formula, space group, system, theory, remark, result
Mo₃S₄Se₂, Cm, (001) in-plane biaxial strain of +3%, rev-vdW-DF2, -, reciprocal of the direction-averaged inverse hole effective mass 0.805 m₀; strain energy Es 10.49 meV atom⁻¹; ⟨σ∥⟩ (tension positive) 2.869 GPa
Cs₄RbCuSb₂, R-3m, "ε_[1-100] = -1%, uniaxial", HSE06, doubtful, reciprocal of the direction-averaged inverse hole effective mass 0.947 m₀
Ga₂SeS, Cm, -, TASK, -, reciprocal of the direction-averaged inverse hole effective mass 0.379 m₀
LiTlTiF₆, P312, -, PBEsol, -, reciprocal of the direction-averaged inverse hole effective mass 1.212 m₀
monoclinic Ga2S3, Cc, +1.12% shear strain between [001] and [010], PBEsol, doubtful, reciprocal of the direction-averaged inverse hole effective mass 0.662 m₀
Ga₂Al₂NP₃, Cm, (100) in-plane biaxial strain of -1%, TPSS, doubtful: the gap is so narrow that the bands may be inverted, reciprocal of the direction-averaged inverse hole effective mass 0.282 m₀
GeO₂, C2/m, -, r²SCAN+rVV10, doubtful, reciprocal of the direction-averaged inverse hole effective mass 3.771 m₀
LaYAl₂O₆, Imm2, -, r2SCAN, doubtful, reciprocal of the direction-averaged inverse hole effective mass 1.066 m₀